First-principles data

[r2SCAN+rVV10] clean TiN(100) surface, reaction [C2H6N]* + RuCpEt(CO)2 → [C2H6N]Ru(C5H5)Et(CO)* + CO (RuCpEt(CO)2 = dicarbonyl(cyclopentadienyl)(ethyl)ruthenium) at a full inhibitor layer of bis(dimethylamino)dimethylsilane (bound by SiMe2(NMe2)2 → SiC4H12N* + C2H6N*; 1.1 per nm²), 1.78 nm² periodic slab model (remark: not checked against measurements; an unconfirmed saddle; its electronic state is in doubt): ETS relative to the separated reactants = 1.67 eV, ΔE‡ (from the adsorbed state) = 2.50 eV